Simulation summary

fluorinated rutile SnO2(110) surface with F coverage of 9.3 nm⁻², reaction Sn(SCH3)* + F* + CH3SH(g) → Sn(SCH3)2* + HF(g) at a top Sn atom (originally bonded to 5 O and 1 F), in-plane supercell area: 1.29 nm2 by r²SCAN+rVV10 (remark: not checked against measurements; a state may be metastable; a structure isn't fully relaxed; its electronic state is in doubt; sensitive to the slab's thickness) → ligand uptake energy (negative = exothermic) 2.13 eV
HfO2(-111) (monoclinic, fluorinated surface, 18.3 F/nm²), reaction HfCl2* + F* + SiCl4(g) → HfCl3* + SiFCl3(g) at a top Hf atom (originally bonded to 6 F; already out on the surface, 6.3 Å from its lattice site), 1.31 nm² cell of a rebuilt version of the surface by RPBE//r²SCAN+rVV10 (remark: not checked against measurements; the surface has many rebuilt forms, and lower ones may exist; the surface is metastable, as it has a lower form) → ligand uptake energy (negative = exothermic) -0.10 eV